Simulation summary

[DFT (r2SCAN)] ZnTiMoO₆ [R3]: ρ_calc = 4.88 g/cc, E_hull (compound itself excluded from the hull) = 93 meV/atom, cohesive energy E_c = 5.54 eV atom⁻¹
[DFT (PBE)] Be₂Ti₃N₄ [R-3m]: ρ_calc = 4.60 g/cc, E_hull (compound itself excluded from the hull) = 213 meV/atom, cohesive energy E_c = 6.17 eV atom⁻¹, DOS at the Fermi level = 0.32 per eV per atom
[r2SCAN+rVV10] LuGe₃ [Cmcm]: ρ_calc = 8.44 g/cc, E_hull (compound itself excluded from the hull) = 28 meV/atom, cohesive energy E_c = 4.63 eV atom⁻¹, DOS at the Fermi level = 0.27 per eV per atom
[r2SCAN+D4] Si₂CN₂H₂ [Cmc2₁]: ρ_calc = 2.57 g/cc, E_hull (compound itself excluded from the hull) = 43 meV/atom
[DFT (PBEsol)] RbK₄BH₄ [Pmmn]: ρ_calc = 1.16 g/cc, DOS at the Fermi level = 0.33 per eV per atom
[DFT (PBEsol)] SrAs [P-62m]: ρ_calc = 4.52 g/cc, DOS at the Fermi level = 0.02 per eV per atom
[DFT (r2SCAN)] Ca₃SbH(BH₄)₂ [P2₁]: ρ_calc = 2.27 g/cc, E_hull (compound itself excluded from the hull) = 25 meV/atom, cohesive energy E_c = 3.37 eV atom⁻¹
[DFT (r2SCAN)] Y₄Pb₂SnSi [Amm2]: ρ_calc = 7.08 g/cc, E_hull (compound itself excluded from the hull) = 57 meV/atom, DOS at the Fermi level = 0.54 per eV per atom
[DFT (r2SCAN)] Ba₂CuRhN₂ [Pmmm]: ρ_calc = 6.49 g/cc, E_hull (compound itself excluded from the hull) = 44 meV/atom, cohesive energy E_c = 4.32 eV atom⁻¹, DOS at the Fermi level = 0.35 per eV per atom
[DFT (r2SCAN)] Ag₂Os₃O₉ [Im-3]: ρ_calc = 7.91 g/cc, E_hull (compound itself excluded from the hull) = 77 meV/atom, cohesive energy E_c = 4.81 eV atom⁻¹, DOS at the Fermi level = 0.13 per eV per atom
[r2SCAN+rVV10] Na2AuAs [Cmcm]: ρ_calc = 6.01 g/cc, E_hull (compound itself excluded from the hull) = -76 meV/atom, cohesive energy E_c = 2.84 eV atom⁻¹
[DFT (PBEsol)] La₂CuZn [Fm-3m]: ρ_calc = 6.98 g/cc, DOS at the Fermi level = 1.25 per eV per atom
[r2SCAN+rVV10] Sc₂CI₂ [R-3m]: ρ_calc = 5.10 g/cc, E_hull (compound itself excluded from the hull) = 167 meV/atom, cohesive energy E_c = 4.77 eV atom⁻¹
[r2SCAN+rVV10] lutetium oxide iodide (LuOI) [P4/ncc]: ρ_calc = 7.38 g/cc, E_hull (compound itself excluded from the hull) = 13 meV/atom, cohesive energy E_c = 5.90 eV atom⁻¹
[DFT (r2SCAN)] Cs₂SrBeI₆ [Cmc2₁]: ρ_calc = 3.76 g/cc, E_hull (compound itself excluded from the hull) = 39 meV/atom, cohesive energy E_c = 2.94 eV atom⁻¹
[r2SCAN+rVV10] KSrRhH₆ [F-43m]: ρ_calc = 3.45 g/cc, E_hull (compound itself excluded from the hull) = -36 meV/atom, cohesive energy E_c = 3.10 eV atom⁻¹